Simulation summary

With PBEsol, we obtain for a $\mathrm{S_{N}}$ center (site 2 of 3) in N$_3$WY (No. 6) (1 in 21) a substitution energy E$_{sub}$ of 0.22 eV.
Calculations on Bi substituting for Si in Fe2Si (P-3m1) (1 in 12) with HSE06 (remark: doubtful: it includes the strain energy of another functional's geometry) yield a substitution energy E$_{sub}$ of 0.95 eV.